Calculated properties

With r2SCAN+rVV10 shifted to the HSE06 gap, we obtain for NaCrP2Se6 (C2, #5) a static index of refraction (electronic only) of 2.69, a high-frequency dielectric constant ε_∞ of 7.26, a RI at 589 nm of 3.09, a long-wavelength Δn of 0.387, a birefringence value (Δn) at λ = 589 nm of 0.514 and an optical absorption edge at 1 μm⁻¹ (direct transitions only) of 2.08 eV.
With r2SCAN shifted to the HSE06 gap, we obtain for CaHfS3 (Pnma, #62) a static index of refraction (electronic only) of 2.69, a high-frequency dielectric constant ε_∞ of 7.22, a RI at 589 nm of 3.00, a long-wavelength Δn of 0.062, a birefringence value (Δn) at λ = 589 nm of 0.099 and an optical absorption edge at 1 μm⁻¹ (direct transitions only) of 2.49 eV.
Calculations on LaBiO2S (P2_1/m, #11) with r2SCAN shifted to the HSE06 gap yield a static index of refraction (electronic only) of 2.39, a high-frequency dielectric constant ε_∞ of 5.70, a RI at 589 nm of 2.51, a long-wavelength Δn of 0.098, a birefringence value (Δn) at λ = 589 nm of 0.120 and an Abbe's number of 15.
Calculations on In2Ga3As3S3 (Pmm2, #25) with r2SCAN+rVV10 shifted to the HSE06 gap yield a static index of refraction (electronic only) of 2.79, a high-frequency dielectric constant ε_∞ of 7.76, a RI at 589 nm of 3.16, a long-wavelength Δn of 0.016, a birefringence value (Δn) at λ = 589 nm of 0.078 and an optical absorption edge at 1 μm⁻¹ (direct transitions only) of 1.91 eV.
Calculations on Li3Ca2US6 (C2/m, #12) with r2SCAN shifted to the HSE06 gap yield a static index of refraction (electronic only) of 2.22, a high-frequency dielectric constant ε_∞ of 4.92, a RI at 589 nm of 2.32, a long-wavelength Δn of 0.032, a birefringence value (Δn) at λ = 589 nm of 0.035 and an Abbe's number of 15.
Calculations on Ag2SnTeO6 (C2/m, #12) with r2SCAN shifted to the HSE06 gap yield a static index of refraction (electronic only) of 2.28, a high-frequency dielectric constant ε_∞ of 5.18, a RI at 589 nm of 2.58, a long-wavelength Δn of 0.121, a birefringence value (Δn) at λ = 589 nm of 0.274 and an optical absorption edge at 1 μm⁻¹ (direct transitions only) of 1.80 eV.
Calculations on MoN2F4 (P-1, #2) with r2SCAN+U+rVV10 shifted to the HSE06 gap yield a static index of refraction (electronic only) of 1.58, a high-frequency dielectric constant ε_∞ of 2.49, a RI at 589 nm of 1.63, a long-wavelength Δn of 0.257, a birefringence value (Δn) at λ = 589 nm of 0.285 and an optical absorption edge at 1 μm⁻¹ (direct transitions only) of 2.34 eV.
Calculations on NaAuUSe3 (Cmcm, #63) with r2SCAN+rVV10 shifted to the HSE06 gap yield a static index of refraction (electronic only) of 2.69, a high-frequency dielectric constant ε_∞ of 7.21, a RI at 589 nm of 3.02, a long-wavelength Δn of 0.236, a birefringence value (Δn) at λ = 589 nm of 0.475 and an optical absorption edge at 1 μm⁻¹ (direct transitions only) of 1.98 eV.
Calculations on CaAs2O6 (P63/mcm) with r2SCAN shifted to the HSE06 gap yield a static index of refraction (electronic only) of 1.80, a high-frequency dielectric constant ε_∞ of 3.25, a RI at 589 nm of 1.82, a long-wavelength Δn of 0.049, a birefringence value (Δn) at λ = 589 nm of 0.052 and an Abbe's number of 58. When CaAs2O6 (P-31m) is measured, the refractive index is 1.629 (at 589 nm, least principal value).
Calculations on Fr2PdBr6 (Fm-3m, #225) with r2SCAN+rVV10 shifted to the HSE06 gap yield a static index of refraction (electronic only) of 2.23, a high-frequency dielectric constant ε_∞ of 4.96, a RI at 589 nm of 2.94, an optical absorption edge at 1 μm⁻¹ (direct transitions only) of 2.11 eV, a theoretical excess of the optical onset over the energy gap of 0.50 eV and an optical absorption edge at 10 μm⁻¹ (direct transitions only) of 2.27 eV.
Calculations on RbSrPdF6 (Imma) with r2SCAN shifted to the HSE06 gap yield a static index of refraction (electronic only) of 1.60, a high-frequency dielectric constant ε_∞ of 2.56, a RI at 589 nm of 1.66, a long-wavelength Δn of 0.079, a birefringence value (Δn) at λ = 589 nm of 0.168 and an Abbe's number of 11.
Calculations on Bi2Cu2HfO4Se2 (I4/mmm, #139) with r2SCAN shifted to the HSE06 gap yield a static index of refraction (electronic only) of 3.11, a high-frequency dielectric constant ε_∞ of 9.68, a RI at 589 nm of 3.71, a long-wavelength Δn of 0.002, a birefringence value (Δn) at λ = 589 nm of 0.118 and an optical absorption edge at 1 μm⁻¹ (direct transitions only) of 1.61 eV.